Calculated properties

Compound; Space group; Case; Functional; Remark; Result
uncovered (110) face of molybdenum; -; "surface Mo atom (bonded to 10 Mo, and to Cl of the adsorbate; level with the adsorbate-free surface's top heavy atom; one of 6 alike) beside reacted SiMeCl3 (split into CH3Si (on Mo) and 3 × Cl (on Mo)), coverage 0.89 × 10¹⁴ cm⁻²"; r²SCAN on r²SCAN+rVV10 geometries; other products may be lower; "Mo Bader charge (ground state) 0.12 e; q_Bader(Mo) with the core hole (hole charge included) -0.31 e; peak-to-peak variation of the initial-state molybdenum 3d5/2 shift among like atoms 0.08 eV"
cubic indium oxide; -; molybdenum–zinc complex (Mo(In)–Zn(In)), charge +2, on the In site with 6 O at 2.13 to 2.23 Å, atom: Mo with 6 O at 1.81 to 2.18 Å, part of the defect; r²SCAN; -; net Bader charge on Mo in the ground state 2.80 e
RhAl; Pm-3m; Mo on Rh's site; r²SCAN; -; "Bader charge on Mo -2.20 e; Mo site moment, m(Mo) 0 Bohr magnetons; relaxation volume ΔV_rel 3.2 Å^3; nearest Mo–Al separation 2.57 Å; nearest Mo–Rh separation 3.04 Å"
an extra Mo atom in organosilicate glass (SiCOH) with CH2 as a quarter of its bridges; -; charge 0, mean over cells' lowest sites; r²SCAN; the glass is a bond-switching model; Bader charge of Mo 1.21 e